According to r2SCAN+rVV10//rev-vdW-DF2, the reaction Ru(acac)2(CO)2* → Ru(acac)(CO)2* + acac* on Ru(0001) precovered with 5.7 NH per nm² (1.59 nm² cell, acac: acetylacetonate) (remark: the same calculation in rev-vdW-DF2 missed its lab check on clean surfaces' barriers; DFT didn't follow the whole path) has a reaction barrier measured from the adsorbed reactant of 0.96 eV.
According to rev-vdW-DF2, the elementary step chd* → cyclo[CH₂CHCHCHCHCH]* + H* on Rh(111) with coadsorbed Cl at 6.0 per nm² (1.01 nm² cell, chd: 1,3-cyclohexadiene) (remark: this method missed its lab check on clean surfaces' barriers; the layer rearranges into a higher form than its reference, and a lower one may exist) has a reaction barrier measured from the adsorbed reactant of 0.23 eV.
According to RPBE//rev-vdW-DF2, the reaction Ni(iPr-amd)2* → Ni(iPr-amd)* + iPr-amd* on Al/Ni-terminated NiAl(110) precovered with 4.9 C2H5 per nm² (1.64 nm² cell, iPr-amd: N,N'-diisopropylacetamidinate) (remark: the barrier may be too high, as the path starts above the reactants' lowest state; the reactant is unbound in this method, so this means little) has a reaction barrier measured from the adsorbed reactant of 4.04 eV.
At the optB88-vdW//rev-vdW-DF2 level, the decomposition of Ni(CH₂CHCH₂)₂* to Ni(CH₂CHCH₂)* + CH₂CHCH₂* on CH₃-covered Ni/Si-terminated NiSi(111) at 5.2 CH₃/nm² (1.16 nm² cell) (remark: the same calculation in rev-vdW-DF2 missed its lab check on clean surfaces' barriers; the saddle has no imaginary mode on a rigid slab; the surface itself rearranges; the layer rearranges into a higher form than its reference, and a lower one may exist; getting through the layer probably has a higher barrier; the saddle is mainly another motion than the bond's breaking) shows a reaction barrier measured from the adsorbed reactant of 0.65 eV and a transition-state level on the energy profile, with the gas-phase reactant as zero of 0.00 eV.
According to optB88-vdW//rev-vdW-DF2, the decomposition of Rh(CH₂CHCH₂)(CO)₂* to Rh(CH₂CHCH₂)(CO)* + CO* on Al(CH₃)-covered Al/Rh-terminated RhAl(110) at 4.0 Al(CH₃)/nm² (1.01 nm² cell) (remark: the same calculation in rev-vdW-DF2 missed its lab check on clean surfaces' barriers; an adsorbed state may be short-lived) has a reaction barrier measured from the adsorbed reactant of 0.04 eV.
According to RPBE//rev-vdW-DF2, the reaction Ta(N(CH3)2)5(NH)* → Ta(HN(CH3)2)(N(CH3)2)4N* on N-terminated ε-TaN(10-11) (remark: only an estimate, as no saddle converged) has a reaction barrier measured from the adsorbed reactant of 0.95 eV.
According to optB88-vdW//rev-vdW-DF2, the reaction Mo((CH3)3CN)2Cl2* → Mo((CH3)3CN)2Cl* + Cl* on Mo(110) precovered with 2.3 (CH3)3CN per nm² (1.75 nm² cell) (remark: the same calculation in rev-vdW-DF2 missed its lab check on clean surfaces' barriers; it may split as it lands; the saddle has no imaginary mode on a rigid slab) has a reaction barrier measured from the adsorbed reactant of 0.11 eV.
At the RPBE//rev-vdW-DF2 level, the reaction Si2H6* → SiH3SiH2* + H* on Co/Si-terminated CoSi(100) precovered with 1.9 (EtCp) per nm² (1.56 nm² cell) (remark: it may split as it lands) shows a reaction barrier measured from the adsorbed reactant of 0.39 eV.
According to RPBE//rev-vdW-DF2, hydrogen loss from adsorbed CH₃CH₂CHC (CH₃CH₂CHC* → CH₃CHCHC* + H*) on the Si/Ti-terminated C54-TiSi₂(131) slab with bulk axes a < b < c has a reaction barrier measured from the adsorbed reactant of 0.39 eV.
At the RPBE//rev-vdW-DF2 level, SiH₃Cl* dissociation to SiH₂Cl* + H* on the (111) face of Si-terminated CoSi₂ carrying 0.7 diisopropyl-diazabutadiene per nm² (1.49 nm² cell, iPr-dad: 1,4-diisopropyl-1,4-diazabutadiene) (remark: the saddle is mainly another motion than the bond's breaking; DFT didn't follow the whole path; the reactant is unbound in this method, so this means little) shows a reaction barrier measured from the adsorbed reactant of 0.38 eV.
At the rev-vdW-DF2 level, the reaction MoH2Cp2* → MoH2(Cp)* + (Cp)* on Mo/Si-terminated tetragonal MoSi2(110) (remark: this method missed its lab check) shows a reaction barrier measured from the adsorbed reactant of 0.35 eV and a transition-state level on the energy profile, with the gas-phase reactant as zero of -2.48 eV.
According to optB88-vdW//rev-vdW-DF2, the decomposition of adsorbed cyclo[C(CH₃)CH₂CH₂CH₂CH₂] into the adsorbates cyclo[C(CH₃)CH₂CH₂CH₂CH] and H on ScSi(010) terminated by Sc and Si (unit cell with c < a < b) (remark: the same calculation in rev-vdW-DF2 missed its lab check) has a reaction barrier measured from the adsorbed reactant of 0.74 eV.